According to PBEsol (partly with r2SCAN force constants) + T-matrix and Boltzmann transport, an Ag dopant on a C site in 3C-CSi in F$\bar{4}$3m (defects of charge +3 at 1 × 10²⁰ cm⁻³, no scattering by free electrons or holes) (remark: the same calculation in r2SCAN missed its lab check on dopants that give free carriers; the defect's scattering is probably a little low; from a small supercell, whose images affect the defect strongly) has a κ$_{ph}$ at 300 K for a 20 nm phonon-boundary scattering length of 28.4 W/m-K, a κ$_{ph}$ at 300 K for a 100 nm phonon-boundary scattering length of 62.7 W/m-K and a κ$_{ph}$ at 300 K for a 1000 nm phonon-boundary scattering length of 110 W/m-K.